ZnTa₂O₆ (space group Pbcn, #60) by r²SCAN → ΔEf -2.79 eV per atom
stannite Cu2CdSiTe4 (space group I-42m) by r²SCAN → ΔEf -0.23 eV per atom
ZnGeTe₂ (space group I-42d, #122) by r²SCANh → ΔEf -0.12 eV per atom
Hf₇C₅Cl₄ (space group P-3m1, #164) by PBEsol → ΔEf -1.34 eV per atom